Within RPBE on rescaled r2SCAN geometries, (111) cleavage through a layer of interstitial H in rhodium (Rh) in Fm-3m (15.99 H per nm² or 1 per primitive cell of the plane, neutral cell, cut between atomic planes 2.19 Å apart) (remark: not checked against measurements) is found to have a change in the rigid work of separation per H atom (from the pure crystal's) of -0.50 eV, a peak traction (in rigid separation, estimated at r2SCAN's peak opening) of 23.2 GPa and a relative change in the peak traction (from the pure crystal's, estimated at r2SCAN's peak opening) of -21.5 %.